Y2PtZn3 [Pmm2], Al on the Zn site (next to 2 Pt and 1 Zn), 1/24 substitution / HSEsol / electronic DOS in a window of about ±0.4 eV centered on the Fermi energy: 0.523 states/eV per atom
TiNb3Mo4 [Pmmm], Hf substituting for Nb (site 1 of 2), 16.7% Hf / PBEsol (remark: doubtful) / electronic DOS in a window of about ±0.4 eV centered on the Fermi energy: 0.987 states/eV per atom
W3Mo8 [C2/m], Re substituting for Mo (site 4 of 4), 1 in 24 / LDA / electronic DOS in a window of about ±0.4 eV centered on the Fermi energy: 0.641 states/eV per atom
ScCoSn4 [Fmmm], Rh on the Co site, 1/4 substitution / PBEsol / electronic DOS in a window of about ±0.4 eV centered on the Fermi energy: 0.524 states/eV per atom
beta-LiPb [Pm-3m], Ag substituting for Pb, 1 in 16 / LAK / electronic DOS in a window of about ±0.4 eV centered on the Fermi energy: 0.319 states/eV per atom
CsAgF3 [I4/mcm], O substituting for F (5-fold site), 8.33% O / LDA / electronic DOS in a window of about ±0.4 eV centered on the Fermi energy: 0.469 states/eV per atom
1T-PdSe2, Sn on the Pd site, 1/9 substitution / SCAN+rVV10 / electronic DOS in a window of about ±0.4 eV centered on the Fermi energy: 0.345 states/eV per atom
ZrWTi3C5 [R3m], Nb substituting for Zr, 1 in 4 / PBEsol (remark: doubtful: the cell isn't fully relaxed) / electronic DOS in a window of about ±0.4 eV centered on the Fermi energy: 0.284 states/eV per atom
VCr2Mn3 [P4/mmm], neutral Mn-on-vanadium antisite defect, supercell of 24 atoms / r2SCAN (remark: doubtful: the cells may be in different spin or electronic states, so their differences needn't come from the stated change) / electronic DOS in a window of about ±0.4 eV centered on the Fermi energy: 0.795 states/eV per atom / net spin magnetic moment per cell: 8.634 μB
UCu2Ge2 [I4/mmm] / LDA / electronic DOS in a window of about ±0.4 eV centered on the Fermi energy: 1.482 states/eV per atom / spin polarization near the Fermi level: 70.82 % / maximum local spin moment: 2.091 μB; vs measured: ordered moment 1.6 μB (ThCr2Si2 type, for U)
BaAg2Bi2 [P-1], Zn substituting for Ag (6-fold site), 1 in 12 / HISS / electronic DOS in a window of about ±0.4 eV centered on the Fermi energy: 0.206 states/eV per atom
BiRu3O6 [R3], neutral H at an interstitial site, supercell of 30 atoms / r2SCAN+D3(BJ) / electronic DOS in a window of about ±0.4 eV centered on the Fermi energy: 0.559 states/eV per atom
Pd5Al6 [C2/m] / r2SCAN+D3(BJ)-ATM / electronic DOS in a window of about ±0.4 eV centered on the Fermi energy: 0.292 states/eV per atom
Sc5Se4S [I4/m] / r2SCAN+rVV10 (remark: doubtful: the average over energy may be far from the value at the Fermi level itself, and can even change the other way) / electronic DOS in a window of about ±0.4 eV centered on the Fermi energy: 0.479 states/eV per atom
PtCuAl4 [C2/m] / PBEsol (remark: doubtful) / electronic DOS in a window of about ±0.4 eV centered on the Fermi energy: 0.324 states/eV per atom
Hf2TaSe3Te3 [Cm] / rVV10 / electronic DOS in a window of about ±0.4 eV centered on the Fermi energy: 0.423 states/eV per atom
Ti5Zn4Al [P4/mmm] / r2SCAN+D3(BJ) / electronic DOS in a window of about ±0.4 eV centered on the Fermi energy: 0.532 states/eV per atom / spin polarization near the Fermi level: 7.96 % / maximum local spin moment: 0.863 μB
Pt3In [C2/m] / r2SCAN+rVV10+SOC / electronic DOS in a window of about ±0.4 eV centered on the Fermi energy: 0.579 states/eV per atom
TaCuGa2 [P4/mmm], Mo on the Ta site, 1/8 substitution / PBEsol / electronic DOS in a window of about ±0.4 eV centered on the Fermi energy: 0.301 states/eV per atom
paramontroseite VO2 [Pnma] / LAK / electronic DOS in a window of about ±0.4 eV centered on the Fermi energy: 0.369 states/eV per atom / spin polarization near the Fermi level: 99.98 % / maximum local spin moment: 1.103 μB
NiAg7Al8 [Pm-3m] / r2SCAN+rVV10 / electronic DOS in a window of about ±0.4 eV centered on the Fermi energy: 0.346 states/eV per atom
SrLaAuIn [F-43m], Ca on the La site, 1/8 substitution / r2SCAN+SOC / electronic DOS in a window of about ±0.4 eV centered on the Fermi energy: 0.635 states/eV per atom
La2Pt3NiSi4 [C222], As on the Si site (site 2 of 3), 1/12 substitution / PBEsol / electronic DOS in a window of about ±0.4 eV centered on the Fermi energy: 0.543 states/eV per atom
Ag5Zn2Ga4 [P-1], neutral vacancy on the Ag sublattice (site 2 of 3), supercell of 33 atoms / PBEsol / electronic DOS in a window of about ±0.4 eV centered on the Fermi energy: 0.274 states/eV per atom
CaZr3N4 [P63/mmc], Ti substituting for Zr (site 2 of 2), 1 in 18 / r2SCAN+SOC / electronic DOS in a window of about ±0.4 eV centered on the Fermi energy: 0.250 states/eV per atom
FeNi5P [P4/mmm], neutral vacancy on the Ni sublattice (11-fold site), supercell of 28 atoms / GAM / electronic DOS in a window of about ±0.4 eV centered on the Fermi energy: 0.586 states/eV per atom / spin polarization near the Fermi level: -34.23 % / net spin magnetic moment per cell: 19.88 μB / maximum local spin moment: 3.256 μB
AuAg12Sn3 [Amm2] / r2SCAN / electronic DOS in a window of about ±0.4 eV centered on the Fermi energy: 0.277 states/eV per atom
YbMn2Ge2 [I4/mmm], neutral Yb vacancy, 25-atom cell / AM05 (remark: 4f moments left out) / electronic DOS in a window of about ±0.4 eV centered on the Fermi energy: 0.662 states/eV per atom / spin polarization near the Fermi level: -22.89 % / net spin magnetic moment per cell: 20.09 μB / maximum local spin moment: 2.214 μB
WSi4C5 [R3m], Sn substituting for Si (site 4 of 4), 1 in 16 / r2SCAN+SOC (remark: doubtful: the cells may differ in a second way, such as a distortion that only some of them made, so their differences needn't come from the stated change) / electronic DOS in a window of about ±0.4 eV centered on the Fermi energy: 0.212 states/eV per atom
In2Ir2O7 [Fd-3m] / PBEsol / electronic DOS in a window of about ±0.4 eV centered on the Fermi energy: 0.619 states/eV per atom / VRH shear modulus G: 92.03 GPa / modulus of elasticity (Hill average): 240.0 GPa / elastic modulus C11: 333.2 GPa / elastic modulus C12: 139.1 GPa / elastic modulus C44: 88.84 GPa
Zr3NbSi4C8 [Pm], neutral Zr-on-Si antisite defect (site 4 of 4), supercell of 32 atoms / r2SCAN+SOC (remark: doubtful: the average over energy may be far from the value at the Fermi level itself, and can even change the other way) / electronic DOS in a window of about ±0.4 eV centered on the Fermi energy: 0.203 states/eV per atom
HfZrRuRh [F-43m] / r2SCAN / electronic DOS in a window of about ±0.4 eV centered on the Fermi energy: 0.736 states/eV per atom